* Bi1 Na2 Rb1 (Fm-3m, no. 225): DFT (LDA) average volume per atom 29.8 Å³/atom